Simulation summary

r2SCAN predicts that Ge incorporated on the Cu sublattice in Cu2La2O5 (Pbam) (1 out of 8) has a lattice parameter a of 5.461 angstrom, a b-axis length of 10.55 angstrom, a c of 3.925 angstrom, an average distance from the dopant site to its 4 nearest neighbors of 1.825 angstrom and an atomic volume change ΔΩ/Ω0 of 1.646 %.
vdW-DF2 gives a freestanding sheet of PtSSe3Sn (Cm) (N = 2 layers) (remark: doubtful) an ionisation energy of 6.19 eV.
HSE06@PBE gives the (0001) face of ilmenite-type O3SnZn (R-3) (18.7 Å thick) an E_vac − E_CBM of 4.66 eV.
HSE06 gives As2BaHf (P63/mmc) (remark: doubtful: it includes the strain energy of another functional's geometry) a ΔEf of -1.24 eV per atom.